DFT results

compound	functional	remark	E_diss at 0 K [eV]
reaction SiBrI⁺(g) → SiI⁺(g) + Br(g)	ωB97M-V//ωB97X-D3(BJ)	not checked against measurements	1.71
gas-phase dissociation BH3(PH3)⁻ (in loosely held pieces) → BH2(PH3)⁻ (rearranged) + H	ωB97M-V//ωB97X-D3(BJ)	not checked against measurements; the ion is at best metastable; a dipole-bound anion wouldn't show in this basis	0.75
gas-phase dissociation HfCl3(NHtBu)⁻ → HfCl3⁻ + NHtBu	ωB97M-V//ωB97X-D3(BJ)	not checked against measurements	3.84
gas-phase dissociation SnMeF2⁻ → SnF2 + CH3⁻	ωB97M-V//ωB97X-D3(BJ)	not checked against measurements	3.57